{"formula": "ordered Mg0.2Zn0.8O", "sg": "Immm", "case": "under biaxial strain of -1% in the (001) plane", "xc": "r2SCAN", "electron effective mass [m0]": 0.25}